Calculated properties

Compound, Space group, Functional, Remark, Largest atomic moment [μB], Magnetisation [T], Size of the spin polarisation at Fermi level [%], Lead of parallel spins over the best other order [meV per magnetic atom]
VFe₂B₂, Pmmn, r²SCAN, the magnetic order is undecided, 2.84, 1.30, 28, 0.0